{"compound": "SnGeSb2Te5 (010)", "space_group": "Cm, No. 8", "system": "film thickness 12.2 Å", "method": "HSE06", "ionization energy [eV]": 4.83}
{"compound": "orthorhombic RuB2", "method": "WC", "mean density of states in a window of roughly ±0.4 eV centred on EF [states/eV per atom]": 0.255}
{"compound": "AuCu3Sn4", "space_group": "P-3m1", "method": "PBEsol", "mean density of states in a window of roughly ±0.2 eV centred on EF [states/eV per atom]": 0.322}
{"compound": "TiCu", "space_group": "P-6m2", "system": "(11-20) surface, 6.6 Å film", "method": "LDA", "remark": "doubtful: it includes the strain energy of another functional's geometry", "surface energy [J m-2]": 2.22}
{"compound": "ZrGeSi", "space_group": "F222, No. 22", "method": "LDA", "calculated band gap [eV]": 0.00}
{"compound": "Zn2AsBr", "space_group": "R3m, No. 160", "system": "2D sheet, 2 layers thick", "method": "PBE+D3(BJ)", "cleaving energy [J m-2]": 0.32}
{"compound": "PdNiSi2", "space_group": "Pmn21, No. 31", "system": "Si-site Zn (Zn_Si) (site 2 of 2), 1/16 substitution", "method": "PBE", "ΔE_sub [eV]": 0.13}
{"compound": "ordered Hf0.5Ti0.5O2 (100)", "space_group": "P-421m, No. 113", "system": "film thickness 7.1 Å", "method": "PBEsol", "ionization energy [eV]": 7.58}
{"compound": "ordered CuTe0.5Se0.5", "space_group": "P3m1, No. 156", "method": "PBEsol", "ΔHf [eV atom⁻¹]": -0.05}
{"compound": "WSTe", "space_group": "R3m, No. 160", "system": "2D sheet, 2 layers thick", "method": "PBE+D3(BJ)", "remark": "doubtful", "ionization energy [eV]": 5.68}
{"compound": "Ni", "space_group": "Fm-3m, No. 225", "system": "Au on a lattice site (Au_Ni), 1/27 substitution", "method": "PBEsol", "ΔE_sub [eV]": 0.62}
{"compound": "WC-type NbN", "space_group": "P-6m2", "system": "neutral N interstitial, 36-atom cell", "method": "PBE", "mean density of states in a window of roughly ±0.4 eV centred on EF [states/eV per atom]": 0.160}
{"compound": "ordered Sn0.5Ge0.25Si0.25O2", "space_group": "C2/m, No. 12", "method": "MACE-MPA-0 (machine-learned potential)", "atomic volume [Å^3/atom]": 10.6}
{"compound": "Ti2PtNiGe2 (11-20)", "space_group": "R3m, No. 160", "system": "film thickness 8.1 Å", "method": "PBEsol", "average nearest-neighbor distance [angstrom]": 2.389, "slab thickness between the outermost nuclei [angstrom]": 6.165, "shortest interatomic distance d_min [angstrom]": 2.332}
{"compound": "D024 ThPd3", "method": "PBEsol", "atomic volume [Å^3/atom]": 18.0}
{"compound": "Ga2BSbAs2 (11-20)", "space_group": "P3m1, No. 156", "system": "film thickness 5.8 Å", "method": "PBEsol", "surface energy [J m-2]": 0.78}